DFT results

ScIrAl [Pnma] by r2SCAN -> elastic tensor component C44 35.6 GPa, elastic tensor component C55 31.5 GPa, elastic tensor component C66 55.8 GPa
Nd2Mn3Cu9P7 [P-6] by r2SCAN -> elastic tensor component C11 199 GPa, elastic tensor component C12 74.3 GPa, elastic tensor component C13 72.1 GPa, elastic tensor component C33 210 GPa, elastic tensor component C44 52.6 GPa
potassium nickel trichloride [P6_3cm] by r2SCAN+U -> elastic tensor component C11 34.8 GPa, elastic tensor component C12 13.2 GPa, elastic tensor component C13 10.6 GPa, elastic tensor component C33 53.7 GPa, elastic tensor component C44 5.2 GPa
MgCd2O3 [Cmc2_1] by r2SCAN -> elastic tensor component C11 158 GPa, elastic tensor component C12 107 GPa, elastic tensor component C13 93.8 GPa, elastic tensor component C22 157 GPa, elastic tensor component C23 94.6 GPa, elastic tensor component C33 117 GPa
Hf2TiNi2Pd2As4 [Pm] by r2SCAN -> elastic tensor component C11 203 GPa, elastic tensor component C12 109 GPa, elastic tensor component C13 94.9 GPa, elastic tensor component C22 207 GPa, elastic tensor component C23 109 GPa, elastic tensor component C33 267 GPa
Nd2O2S [P-3m1] by r2SCAN -> elastic tensor component C11 192 GPa, elastic tensor component C12 86.6 GPa, elastic tensor component C13 74.9 GPa, elastic tensor component C33 182 GPa, elastic tensor component C44 70.6 GPa, elastic tensor component C14 -0.1 GPa
YbNi2P2 [I4/mmm] by r2SCAN -> elastic tensor component C11 264 GPa, elastic tensor component C12 55.5 GPa, elastic tensor component C13 101 GPa, elastic tensor component C33 248 GPa, elastic tensor component C44 99.2 GPa, elastic tensor component C66 58.6 GPa
SrMg9Al3 [C2/m] by r2SCAN -> elastic tensor component C11 79.7 GPa, elastic tensor component C12 26.1 GPa, elastic tensor component C13 26.7 GPa, elastic tensor component C22 79.3 GPa, elastic tensor component C23 23.9 GPa, elastic tensor component C33 82.9 GPa
PdPtSe4 [C2/m] by r2SCAN+rVV10 -> elastic tensor component C11 64.7 GPa, elastic tensor component C12 58.7 GPa, elastic tensor component C13 35.8 GPa, elastic tensor component C22 170 GPa, elastic tensor component C23 35.4 GPa, elastic tensor component C33 148 GPa
ZrTi2Ni4As4 [Pm] by r2SCAN -> elastic tensor component C11 215 GPa, elastic tensor component C12 102 GPa, elastic tensor component C13 104 GPa, elastic tensor component C22 235 GPa, elastic tensor component C23 113 GPa, elastic tensor component C33 264 GPa
tartaric acid [P-1] by r2SCAN+rVV10 -> elastic tensor component C24 7.9 GPa, elastic tensor component C25 -7.3 GPa, elastic tensor component C26 -17.3 GPa, elastic tensor component C34 8.1 GPa, elastic tensor component C35 -17.5 GPa, elastic tensor component C36 -13.2 GPa
Ti3Pd4Al2 [C2/m] by r2SCAN -> elastic tensor component C11 238 GPa, elastic tensor component C12 140 GPa, elastic tensor component C13 97.7 GPa, elastic tensor component C22 218 GPa, elastic tensor component C23 105 GPa, elastic tensor component C33 275 GPa
La2Zn3GaAl4 [P-4m2] by r2SCAN -> elastic tensor component C11 137 GPa, elastic tensor component C12 31.5 GPa, elastic tensor component C13 61.2 GPa, elastic tensor component C33 120 GPa, elastic tensor component C44 52.5 GPa, elastic tensor component C66 54.1 GPa
La4Sb2PN2 [C2/m] by r2SCAN+rVV10 -> elastic tensor component C11 63.6 GPa, elastic tensor component C12 25.6 GPa, elastic tensor component C13 17.4 GPa, elastic tensor component C22 94.1 GPa, elastic tensor component C23 44.5 GPa, elastic tensor component C33 66.3 GPa
CuSbTe [C2/m] by r2SCAN+rVV10 -> elastic tensor component C46 0.6 GPa
SrSeS2 [C2/c] by r2SCAN+rVV10 (remark: elastically unstable) -> elastic tensor component C46 -13.7 GPa